DFT results

Al$_{3}$Y (space group P6$_{3}$/mmc, no. 194), randomly distributed Y_Al substitutional defects, c = 6.2/100 per lattice site, or 8% relative to Al sites only
functional: DFT (PBEsol)
density of states at the Fermi level: 0.48 states/(eV atom)

tantalum nitride (space group Fm$\bar{3}$m, no. 225), suspended (110)-oriented film, 1.09 nm in thickness,, 7-layer slab
functional: r2SCAN meta-GGA
remark: magnetic here, unlike the bulk, perhaps spuriously
density of states at the Fermi level: 0.354 states/(eV atom)

niobium phosphide (space group I4$_{1}$md, no. 109), suspended (112)-oriented film, 0.66 nm in thickness,, 6 atomic layers thick, inequivalent surfaces, Nb-terminated top covered by an ordered hydrogen overlayer at 3.4 atoms nm⁻²
functional: PBEsol on rescaled r²SCAN geometries
Fermi-level DOS normalized per conductor atom: 0.646 states/(eV atom)

W (space group Im-3m), randomly placed S atoms on W sites, 6.0 per 100 lattice sites
functional: DFT (PBEsol)
remark: not fully relaxed
density of states at the Fermi level: 0.47 states/(eV atom)

amorphous Mo72Si18N10, melt-quenched
functional: DFT (PBEsol)
remark: a learned potential made the glass
N(E$_{F}$): 0.68 states/(eV atom)

PtAl (space group P2$_{1}$3, no. 198), suspended (100)-oriented film, 0.73 nm in thickness,, 6-atomic-layer slab, both surfaces Al/Pt-terminated and cut 0.92 Å above the next Al/Pt layer, ordered F adlayer on the top surface at 4.2 atoms/nm²
functional: RPBE on rescaled r²SCAN geometries
Fermi-level DOS normalized per conductor atom: 0.269 states/(eV atom)

zirconium disilicide (space group Cmcm, no. 63), suspended (001)-oriented film, 0.55 nm in thickness,, 3-layer slab
functional: PBEsol on rescaled r²SCAN geometries
density of states at the Fermi level: 0.491 states/(eV atom)

Pt2Si (space group I4/mmm), free-standing 0.8 nm diameter [110] nanowire, 18 atoms per repeat, as Pt12Si6
functional: PBEsol + non-self-consistent spin-orbit coupling on rescaled r²SCAN geometries
smeared DOS at E$_{F}$ (Fermi level inside the gap): 0.195 states/(eV atom)

Al3Hf (space group I4/mmm), free-standing 0.47 nm thick (112) film, D022 structure, 2 atomic layers
functional: RPBE on rescaled r²SCAN geometries
density of states at the Fermi level: 0.285 states/(eV atom)

HfN (space group Fm-3m), free-standing 0.43 nm diameter [111] nanowire, 10 atoms per repeat, as Hf5N5
functional: PBEsol on rescaled r²SCAN geometries
smeared DOS at E$_{F}$ (Fermi level inside the gap): 0.0191 states/(eV atom)

platinum dialuminide (space group Fm$\bar{3}$m, no. 225), suspended (110)-oriented film, 0.42 nm in thickness,, 2-layer slab
functional: r2SCAN meta-GGA
density of states at the Fermi level: 0.944 states/(eV atom)

Pt$_{2}$Al$_{3}$ (space group P$\bar{3}$m1, no. 164), isolated [0001] wire in vacuum, 0.97 nm in diameter,, Al$_{14}$Pt$_{10}$ per period, 24 atoms in total
functional: r2SCAN meta-GGA
density of states at the Fermi level: 0.328 states/(eV atom)

zirconium trialuminide (space group I4/mmm, no. 139), suspended (101)-oriented film, 2 nm in thickness,, D0₂₃, 41 atomic layers, symmetric Al termination, cleaved 0.49 Å above the next Al plane
functional: PBEsol on rescaled r²SCAN geometries
density of states at the Fermi level: 0.457 states/(eV atom)

amorphous Ta72Si18C10, melt-quenched
functional: DFT (PBEsol)
remark: a learned potential made the glass
N(E$_{F}$): 0.60 states/(eV atom)

zirconium nitride (space group Fm$\bar{3}$m, no. 225), isolated [100] wire in vacuum, 0.45 nm in diameter,, Zr$_{3}$N$_{3}$ per period, 6 atoms in total
functional: PBEsol on rescaled r²SCAN geometries
remark: run without spin, though it may be magnetic
density of states at the Fermi level: 0.923 states/(eV atom)

non-crystalline Ti$_{54}$Si$_{36}$C$_{10}$, formed by rapid cooling of the melt
functional: DFT (PBEsol)
remark: some light atoms bonded to each other; a learned potential made the glass
N(E$_{F}$): 0.68 states/(eV atom)

Cu$_{2}$Al$_{3}$ (space group P$\bar{3}$m1, no. 164), suspended (0001)-oriented film, 2.99 nm in thickness,, slab of 30 atomic layers cleaved to leave Al 0.95 Å above the underlying Cu plane on each face
functional: r2SCAN meta-GGA
remark: magnetic here, unlike the bulk, perhaps spuriously; another spin state competes
density of states at the Fermi level: 0.254 states/(eV atom)

Pd$_{2}$Al$_{3}$ (space group P$\bar{3}$m1, no. 164), isolated [0001] wire in vacuum, 0.44 nm in diameter,, Al$_{3}$Pd$_{2}$ per period, 5 atoms in total
functional: RPBE on rescaled r²SCAN geometries
density of states at the Fermi level: 0.322 states/(eV atom)